Computed values

Formula, Method, Remark, Thermochemical threshold at 0 K [eV]
gas-phase electron-impact dissociative ionization e + Y(OAc)3 → Y(OAc)2⁺ + OAc + 2e, r²SCAN-D4//ωB97X-D3(BJ), not checked against measurements, 10.94
gas-phase ion-pair formation e⁻ + Zr(OMe)4(PH3) → Zr(OMe)4⁻ + PH3⁺ + e⁻, B2GP-PLYP-D3(BJ)//ωB97X-D3(BJ), not checked against measurements, 10.46